BaZnAlSi2 (No. 119) by r2SCAN -> N(EF) 0.39 per eV per atom
Y12Co6Si (No. 204) by r2SCAN -> N(EF) 0.52 per eV per atom
Ca5Ag2N2 (No. 12) by r2SCAN+rVV10 -> N(EF) 0.25 per eV per atom
Y4AuC2Sb (No. 187) by r2SCAN -> N(EF) 0.46 per eV per atom
VIr7 (No. 225) by r2SCAN -> N(EF) 0.66 per eV per atom
NaPb2MnBr8 (No. 10) by r2SCAN+U+rVV10 -> N(EF) 0.30 per eV per atom
Zr5N2 (C2/c) by r2SCAN -> N(EF) 0.58 per eV per atom
Y5Sb2Te2 (No. 64) by r2SCAN+rVV10 -> N(EF) 0.68 per eV per atom
Sr4CuFe3O12 (No. 229) by r2SCAN+U -> N(EF) 0.33 per eV per atom
Zr6ZnGa5 (No. 71) by r2SCAN -> N(EF) 0.65 per eV per atom
La2CoCuZn (No. 11) by r2SCAN -> N(EF) 0.69 per eV per atom
Ni6Si2P (No. 189) by r2SCAN -> N(EF) 0.21 per eV per atom
Fe4RhIr3 (No. 47) by r2SCAN -> N(EF) 0.25 per eV per atom
Ca2GaGe3 (No. 69) by r2SCAN -> N(EF) 0.35 per eV per atom
PtCuAu (No. 63) by r2SCAN -> N(EF) 0.42 per eV per atom
Cu5Zn2Ga2 (C2/m) by r2SCAN -> N(EF) 0.26 per eV per atom